Computed values

compound	space group	method	D(E) averaged from about 0.2 eV below to about 0.2 eV above E$_F$ [states/eV per atom]	mean magnitude of the group velocity on the Fermi surface [10⁵ m/s]
Cl1 Ga2 Sb1	R$\bar{3}$m, No. 166	DFT (PBEsol)	0.466	5.566